Computed values

r2SCAN on HSE06 geometries run on cubic O₃Y₂, substitutional Al impurity at the Y site paired with a substitutional N impurity at the O site, charge 0, spin 1/2, on the Y site with 6 O at a mean 2.28 Å, about C1 symmetry, nucleus: Y with 5 O at 2.17 to 2.36 Å and 1 N at 2.56 Å, 2.56 Å from the atom with the most spin (remark: the isotropic part lacks core polarization) finished: isotropic hyperfine constant a of yttrium-89 = -11.7 MHz, anisotropic ⁸⁹Y hyperfine parameter b (A∥ = a + 2b) = -4.01 MHz